Computed values

Q: What does optPBE-vdW give for cesium lead iodide dibromide (CsPbIBr2) (Cmc2_1, no. 36)?
A: The theoretical smallest direct gap is 2.856 eV.

Task: estimate the r2SCAN result for ordered Ge0.1875Si0.8125 (R3m, no. 160).
Answer: theoretical smallest direct gap 1.566 eV

Task: estimate the B1WC result for germanium (Ge) (P4_32_12, no. 96).
Answer: theoretical smallest direct gap 1.070 eV

Q: What does B1WC give for Cd5HgS3TeSe2 (Cm, no. 8)?
A: The theoretical smallest direct gap is 1.014 eV.

Task: estimate the mTASK result for C2H6Cd (P21/c) (at 2 GPa).
Answer: theoretical smallest direct gap 5.824 eV

Q: What does HSE06 give for AuAs3O6 (P2/m)?
A: The theoretical smallest direct gap is 2.019 eV.

Q: What does HSE06 give for ordered Ag2Sn0.5Si0.5S3 (Cm, no. 8) (shear strain of +4.5% between the [100] and [010] directions)?
A: The theoretical smallest direct gap is 1.105 eV, the energy relative to the unstrained cell is 2.520 meV/atom and the shear stress is 0.778 GPa.

Q: What does GW (G0W0@PBEsol) give for C5H10N2O5 (C2/c, no. 15)?
A: The theoretical smallest direct gap is 8.013 eV.